Calculated properties

compound & space group & functional & calculated least direct gap [eV] & calculated band gap with spin-orbit coupling [eV] & calculated least direct gap with spin-orbit coupling [eV] \\
\hline
K1 P2 Pt1 Rb1 & Cmcm & HSE06 & 1.26 & 1.18 & 1.20 \\